Q: What does r2SCAN and r2SCAN+rVV10 give for ZrWMoO$_8$ (space group P3m1) (remark: signs depend on the cell's orientation)?
A: The linear electrooptic coefficient r22 (electronic only) is 0.07 pm/V, the linear electrooptic coefficient r51 (electronic only) is 0.00 pm/V, the linear electrooptic coefficient r13 (electronic only) is 0.00 pm/V and the linear electrooptic coefficient r33 (electronic only) is -0.22 pm/V.

Task: estimate the DFT-r2SCAN result for half-Heusler HfCoSb (space group F-43m) (remark: signs depend on the cell's orientation).
Answer: linear electrooptic coefficient r41 (electronic only) 0.47 pm/V

Q: What does r2SCAN and r2SCAN+rVV10 give for Ba$_2$LaAlS$_5$ (space group Cmc2$_1$) (remark: signs depend on the cell's orientation)?
A: The linear electrooptic coefficient r23 (electronic only) is -0.68 pm/V, the linear electrooptic coefficient r42 (electronic only) is -0.70 pm/V, the linear electrooptic coefficient r33 (electronic only) is -0.53 pm/V, the linear electrooptic coefficient r13 (electronic only) is 0.36 pm/V and the linear electrooptic coefficient r51 (electronic only) is 0.39 pm/V.

Q: What does DFT-r2SCAN give for α-cristobalite SiO2 (space group P41212) (remark: signs depend on the cell's orientation)?
A: The linear electrooptic coefficient r41 (electronic only) is 0.00 pm/V.

Task: estimate the DFT-r2SCAN result for SrB$_4$S$_7$ (space group Pmn2$_1$) (remark: signs depend on the cell's orientation).
Answer: linear electrooptic coefficient r33 (electronic only) 1.89 pm/V, linear electrooptic coefficient r51 (electronic only) -0.80 pm/V, linear electrooptic coefficient r23 (electronic only) -0.51 pm/V, linear electrooptic coefficient r42 (electronic only) -0.50 pm/V and linear electrooptic coefficient r13 (electronic only) -0.82 pm/V

Q: What does DFT-r2SCAN give for Li$_7$SbO$_6$ (space group R3) (remark: signs depend on the cell's orientation)?
A: The linear electrooptic coefficient r13 (electronic only) is -0.06 pm/V, the linear electrooptic coefficient r33 (electronic only) is -0.26 pm/V, the linear electrooptic coefficient r11 (electronic only) is -0.06 pm/V, the linear electrooptic coefficient r41 (electronic only) is 0.00 pm/V, the linear electrooptic coefficient r22 (electronic only) is 0.17 pm/V and the linear electrooptic coefficient r51 (electronic only) is -0.06 pm/V.

Q: What does DFT-r2SCAN give for CaLaAl$_3$O$_7$ (space group P2$_1$) (remark: signs depend on the cell's orientation)?
A: The linear electrooptic coefficient r63 (electronic only) is 0.13 pm/V, the linear electrooptic coefficient r52 (electronic only) is 0.13 pm/V, the linear electrooptic coefficient r43 (electronic only) is 0.08 pm/V, the linear electrooptic coefficient r32 (electronic only) is 0.08 pm/V, the linear electrooptic coefficient r41 (electronic only) is 0.13 pm/V and the linear electrooptic coefficient r12 (electronic only) is -0.01 pm/V.

Task: estimate the r2SCAN and r2SCAN+rVV10 result for pseudocubic CdIn$_2$Se$_4$ (remark: signs depend on the cell's orientation).
Answer: linear electrooptic coefficient r63 (electronic only) -3.38 pm/V and linear electrooptic coefficient r41 (electronic only) -3.45 pm/V

Q: What does r2SCAN and r2SCAN+rVV10 give for GaSiPS (space group P3m1) (remark: signs depend on the cell's orientation)?
A: The linear electrooptic coefficient r33 (electronic only) is 1.40 pm/V, the linear electrooptic coefficient r51 (electronic only) is -0.33 pm/V, the linear electrooptic coefficient r22 (electronic only) is -0.47 pm/V and the linear electrooptic coefficient r13 (electronic only) is -0.22 pm/V.